Calculated properties

Compound, System, Theory, Remark, Result
bilayer of ZrSSe (Se-Zr-S from the bottom) on HfSe2 in AbC AcB stacking, "sites lettered from the bottom, anions in capitals, strained to a common lattice", rev-vdW-DF2 with spin-orbit coupling, "not checked against measurements; rough, as the gap is nearly or fully closed", VBM at Γ relative to the vacuum level above -5.378 eV; fraction of the VBM state localized on layer 1 from the bottom 99 %; fraction of the VBM state localized on layer 2 from the bottom 1 %; M-valley conduction band edge Ec relative to the vacuum level on the upper side -5.322 eV; layer-projected weight of the conduction band minimum (CBM) on layer 1 from the bottom 1 %; layer-projected weight of the conduction band minimum (CBM) on layer 2 from the bottom 99 %
parallel bilayer of H-WTe2 on SnS2 in AbC BcB stacking, "sites lettered from the bottom, anions in capitals, strained to a common lattice", r2SCAN+rVV10, "not checked against measurements; rough, as the gap is nearly or fully closed", E_VBM(K) − E_vac (top side) -4.953 eV; fraction of the VBM state localized on layer 1 from the bottom 0.00 %; fraction of the VBM state localized on layer 2 from the bottom 100 %; M-valley conduction band edge Ec relative to the vacuum level on the upper side -4.909 eV; layer-projected weight of the conduction band minimum (CBM) on layer 1 from the bottom 95 %; layer-projected weight of the conduction band minimum (CBM) on layer 2 from the bottom 5 %
parallel bilayer of H-WTe2 on ZrS2 in AbC AbA stacking, "sites lettered from the bottom, anions in capitals, strained to a common lattice", r2SCAN+rVV10, "not checked against measurements; rough, as the gap is nearly or fully closed", E_VBM(K) − E_vac (top side) -4.951 eV; fraction of the VBM state localized on layer 1 from the bottom 1 %; fraction of the VBM state localized on layer 2 from the bottom 99 %; M-valley conduction band edge Ec relative to the vacuum level on the upper side -4.948 eV; layer-projected weight of the conduction band minimum (CBM) on layer 1 from the bottom 97 %; layer-projected weight of the conduction band minimum (CBM) on layer 2 from the bottom 3 %
SeMoS/SMoSe bilayer of Janus MoSSe in the AbA BcB configuration, "at -4% biaxial strain, sites lettered from the bottom, anions in capitals", rev-vdW-DF2 with spin-orbit coupling, not checked against measurements, VBM at Γ relative to the vacuum level above -5.140 eV; fraction of the VBM state localized on layer 1 from the bottom 48 %; fraction of the VBM state localized on layer 2 from the bottom 52 %; CBM at 0.56 of Γ→K vs. vacuum (top surface) -4.042 eV; layer-projected weight of the conduction band minimum (CBM) on layer 1 from the bottom 59 %; layer-projected weight of the conduction band minimum (CBM) on layer 2 from the bottom 41 %
a bilayer of SnSSe (Se-Sn-S from the bottom) on SnSe2 in AbC BaC stacking, "sites lettered from the bottom, anions in capitals, strained to a common lattice", HSE06 on r2SCAN+rVV10 geometries, not checked against measurements, VBM energy at 0.24 of the Γ→M path referenced to the vacuum level above -6.750 eV; fraction of the VBM state localized on layer 1 from the bottom 96 %; fraction of the VBM state localized on layer 2 from the bottom 4 %; M-valley conduction band edge Ec relative to the vacuum level on the upper side -5.433 eV; layer-projected weight of the conduction band minimum (CBM) on layer 1 from the bottom 69 %; layer-projected weight of the conduction band minimum (CBM) on layer 2 from the bottom 31 %
bilayer of GaSe-type GaInTe2 (Te-Ga-In-Te from the bottom) on GaSe-type GaInTe2 (Te-In-Ga-Te from the bottom) in AbbA BaaB stacking, "sites lettered from the bottom, anions in capitals", optB86b-vdW, not checked against measurements, valence band edge referenced to the upper vacuum level -5.208 eV; conduction-band minimum (CBM) measured from the upper-surface vacuum level -4.427 eV
a bilayer of BiTeI (I-Bi-Te from the bottom) on BiTeI (Te-Bi-I from the bottom) in AbC BcA stacking, "sites lettered from the bottom, anions in capitals", rev-vdW-DF2, not checked against measurements, valence band edge referenced to the upper vacuum level -5.689 eV; conduction-band minimum (CBM) measured from the upper-surface vacuum level -4.287 eV